With DFT (r2SCAN), we obtain for a Ga atom (bonded to 4 O; 3.04 Å from the defect) at an O vacancy holding two H (charge 0; as two H on metals; the missing O was bonded to 2 In and 1 Ga; nearest metals Ga at 1.9 Å, Ga at 2.7 Å, In at 2.9 Å, Ga at 3.2 Å and In at 3.3 Å) in amorphous ternary oxide containing indium and gallium in a mole ratio of 1 to 2 (remark: not checked against measurements; a learned potential made the glass; with the core hole its sign may differ) an initial-state gallium 1s core-electron binding energy minus its mean value in the film without defects of 0.28 eV and a Ga 1s binding energy shift in the initial-state approximation, relative to the same atom without the defect of -0.07 eV.
With DFT (r2SCAN), we obtain for a Ga atom (bonded to 5 O; 2.55 Å from the defect) at interstitial H (charge +1; as a hydroxyl; nearest metals Zn at 2.5 Å, Ga at 2.6 Å, In at 2.6 Å, Ga at 2.8 Å and Ga at 2.8 Å) in amorphous 1:4:1 indium-gallium-zinc oxide (remark: not checked against measurements; a learned potential made the glass; includes a lasting rearrangement of the glass; without the cell's charged background, about 0.2 eV higher per unit of positive charge; with the core hole its sign may differ) an initial-state gallium 1s core-electron binding energy minus its mean value in the film without defects of 0.25 eV and a Ga 1s binding energy shift in the initial-state approximation, relative to the same atom without the defect of 0.28 eV.